HSE06 hybrid DFT predicts that O vacancy with added F near the amorphous Al₂O₃/amorphous InGaZn₄O₇ interface (1.0 Å into the amorphous InGaZn4O7 from interface 1) (remark: one site in one model; a lower structure may be missing; not checked against measurements) has a binding energy versus interstitial F 7.0 Å into amorphous InGaZn₄O₇, positive if bound, p-type limit with EF at the a-InGaZn₄O₇ VBM of 1.37 eV.